Formula & Symmetry & System & Method & Result \\
\hline
HfTiSe3Te & P21/m & neutral Se interstitial, 24-atom cell, from the pure elements & rVV10 & formation energy 1.45 eV \\
CsCl-type FeSi & - & - & PBEsol+DMFT & largest lasting moment of a d shell in the paramagnet 0.118 μB; largest instantaneous moment of a d shell 1.553 μB; mass enhancement of the quasiparticles 1.298 \\
Ca2Cu6P5 & I4/mmm & - & DFT (LDA) & density of states within about 0.4 eV of the Fermi level 0.188 states/eV per atom \\
NiZnGa & Pmmm & neutral Zn interstitial, 36-atom cell & DFT (PBEsol) & density of states within about 0.4 eV of the Fermi level 0.378 states/eV per atom \\